interstitial O near the interface of SiO2 on Si0.75Ge0.25(110) strained to Si (3.3 Å into the amorphous SiO2 from interface 1, bonded to 2 Si at charge 0, bonded to 2 Si at charge -2) was studied in HSE06 (remark: one site in one model; its rebonding leaves an atom further out short of a bond; this method missed its lab check; includes rebonding), where its vertical level above valence band of Si0.75Ge0.25 (charge -1 to 0) equals 0.04 eV, its relaxation energy after the vertical transition (charge -1 to 0) equals 0.36 eV and its mass-weighted displacement ΔQ between the charge states (0/-1) equals 4.4 amu^½ Å. Within HSE06, V_Si near the interface of HfO2/SiO2 on Si0.75Ge0.25(001) strained to Si (Si0.75Ge0.25 side of interface 4 (lower (001) face, against SiO2), 4.5 Å deep, coordinated by 1 Ge + 3 Si) (remark: one site in one model; includes a wider rearrangement of the stack; not converged with the cell's size; this method missed its lab check) is found to have a vertical level above valence band of Si0.75Ge0.25 (charge -1 to -2) of 0.80 eV, a relaxation energy after the vertical transition (charge -1 to -2) of 0.07 eV, a vertical level above valence band of Si0.75Ge0.25 (charge -2 to -1) of 0.57 eV, a relaxation energy after the vertical transition (charge -2 to -1) of 0.16 eV and a mass-weighted displacement ΔQ between the charge states (-1/-2) of 2.3 amu^½ Å.